Computed values

compound & space group & case & theory & N(E) within ~0.4 eV of E$_{F}$ [states/eV per atom] \\
\hline
Hf$_{3}$TiC$_{4}$ & Pmmm & neutral titanium-on-hafnium antisite defect (site 2 of 2), supercell of 32 atoms & LAK & 0.120 \\
ZrPd$_{14}$Bi & P4/mmm & neutral bismuth-on-palladium antisite defect (site 2 of 5), supercell of 32 atoms & HSE & 0.430 \\